At the a dielectric-dependent hybrid + spin-orbit coupling level, the PbTiO3/CaSnO3 heterojunction grown on LaAl0.25Sc0.75O3(001) shows a valence band offset ΔEv (positive if lower in the second layer) of 1.87 eV, a computed energy gap of the first layer of 2.37 eV and a computed energy gap of the second layer of 4.84 eV.
According to HSE06 + spin-orbit coupling, the AlGaN (18.75% Al)/InGaN (37.5% In) heterojunction grown on In0.125Ga0.875N(0001) (remark: this method failed a lab check: barrier for holes) has a valence band offset ΔEv (positive if lower in the second layer) of -0.410 eV.
According to a dielectric-dependent hybrid + spin-orbit coupling, Sr0.5Pb0.5TiO3/NaSbO3 on LSAT(001) has a valence band offset ΔEv (positive if lower in the second layer) of 2.25 eV, a computed energy gap of the first layer of 2.41 eV and a computed energy gap of the second layer of 3.63 eV.
At the HSE06 + spin-orbit coupling level, the SiGe (96.875% Ge)/GaAsSb (25% Sb) heterojunction grown on In0.125Ga0.875As(110) shows a valence band offset ΔEv (positive if lower in the second layer) of 0.269 eV, a computed energy gap of the first layer of 0.546 eV and a computed energy gap of the second layer of 0.928 eV.
Experiment gives the interface of AlN with GaN a valence band offset of 0.7 eV (in size, XPS). According to HSE06 + spin-orbit coupling, the AlN/GaN heterojunction grown on GaN(0001) (remark: this method failed a lab check: barrier for holes) has a valence band offset ΔEv (positive if lower in the second layer) of -0.487 eV.
According to a dielectric-dependent hybrid + spin-orbit coupling, NaNbO3/AgNbO3 on SrTiO3(001) has a valence band offset ΔEv (positive if lower in the second layer) of -1.01 eV, a computed energy gap of the first layer of 3.48 eV and a computed energy gap of the second layer of 2.18 eV.
According to a dielectric-dependent hybrid + spin-orbit coupling, the β-Al0.25In0.5Ga1.25O3/β-AlIn0.25Ga0.75O3 heterojunction grown on β-Al0.25In0.25Ga1.5O3(−201) (remark: this method failed a lab check: barrier for holes) has a valence band offset ΔEv (positive if lower in the second layer) of 0.371 eV.
According to HSE06 + spin-orbit coupling, the GaN/InAlN (12.5% In) heterojunction grown on GaN(10−10) (remark: this method failed a lab check: barrier for holes) has a valence band offset ΔEv (positive if lower in the second layer) of 0.397 eV.
At the HSE06 + spin-orbit coupling level, the InGaP (18.75% In)/ZnSSe (75% Se) heterojunction grown on In0.125Ga0.875P(110) shows a valence band offset ΔEv (positive if lower in the second layer) of 0.508 eV, a computed energy gap of the first layer of 2.13 eV and a computed energy gap of the second layer of 2.52 eV.
At the HSE06 + spin-orbit coupling level, the Cd0.25Mg0.75S0.8125Se0.1875/AlAs heterojunction grown on Ge(110) shows a valence band offset ΔEv (positive if lower in the second layer) of -1.65 eV, a computed energy gap of the first layer of 3.46 eV and a computed energy gap of the second layer of 1.97 eV.
According to a dielectric-dependent hybrid + spin-orbit coupling, the PbSnO3/AgTaO3 heterojunction grown on KNb0.5Sb0.5O3(001) has a valence band offset ΔEv (positive if lower in the second layer) of -0.0933 eV, a computed energy gap of the first layer of 3.18 eV and a computed energy gap of the second layer of 3.24 eV.
At the HSE06 + spin-orbit coupling level, the InAsP (68.75% P)/HgZnTe (31.25% Hg) heterojunction grown on InAs(110) shows a valence band offset ΔEv (positive if lower in the second layer) of -0.425 eV, a computed energy gap of the first layer of 0.671 eV and a computed energy gap of the second layer of 1.12 eV.
At the HSE06 + spin-orbit coupling level, the GaN/InGaN (25% In) heterojunction grown on In0.125Ga0.875N(0001) (remark: this method failed a lab check: barrier for holes) shows a valence band offset ΔEv (positive if lower in the second layer) of -0.180 eV.
According to a dielectric-dependent hybrid + spin-orbit coupling, β-Al0.5Ga1.5O3/β-AlIn0.25Ga0.75O3 on β-Ga2O3(001) (remark: this method failed a lab check: barrier for holes) has a valence band offset ΔEv (positive if lower in the second layer) of 0.150 eV.
At the a dielectric-dependent hybrid + spin-orbit coupling level, the AgTaO3/LaAl0.25Sc0.75O3 heterojunction grown on LaAl0.25Sc0.75O3(001) shows a valence band offset ΔEv (positive if lower in the second layer) of 0.609 eV, a computed energy gap of the first layer of 3.23 eV and a computed energy gap of the second layer of 6.28 eV.
At the a dielectric-dependent hybrid + spin-orbit coupling level, the β-Al0.25In0.25Ga1.5O3/β-Al0.5In0.5GaO3 heterojunction grown on β-Ga2O3(010) (remark: this method failed a lab check: barrier for holes) shows a valence band offset ΔEv (positive if lower in the second layer) of -0.205 eV.